Calculated properties

monoclinic ytterbium oxide
functional: PBEsol with Hubbard-I f levels
theoretical Hubbard-I band gap, where it vanishes or is determined by a 4f level: 4.2 eV

CeNiAs (space group P-6m2)
functional: PBEsol with Hubbard-I f levels
theoretical Hubbard-I band gap, where it vanishes or is determined by a 4f level: 0.0 eV

Li5Nd3C2 (space group P4/mmm)
functional: PBEsol with Hubbard-I f levels
theoretical Hubbard-I band gap, where it vanishes or is determined by a 4f level: 0.0 eV

Sm2Bi (space group Pnma)
functional: PBEsol with Hubbard-I f levels
theoretical Hubbard-I band gap, where it vanishes or is determined by a 4f level: 0.0 eV

Eu2WO2N2 (space group I4/mmm)
functional: PBEsol with Hubbard-I f levels
theoretical Hubbard-I band gap, where it vanishes or is determined by a 4f level: 0.0 eV

SmAgSb2 (space group P4/nmm)
functional: PBEsol with Hubbard-I f levels
theoretical Hubbard-I band gap, where it vanishes or is determined by a 4f level: 0.0 eV

CeRhCu (space group Pnma)
functional: PBEsol with Hubbard-I f levels
theoretical Hubbard-I band gap, where it vanishes or is determined by a 4f level: 0.0 eV

Sm2Mg3Tl (space group R-3m)
functional: PBEsol with Hubbard-I f levels
theoretical Hubbard-I band gap, where it vanishes or is determined by a 4f level: 0.0 eV